HSE06 run on Bi2SrBaLi2(11-20) slab in P-3m1, No. 164, 9.9 Å slab finished: electron affinity = 2.5 eV
r2SCAN+rVV10 run on CoTeBr in C2/m, sheet, 2 layers finished: electron affinity = 4.5 eV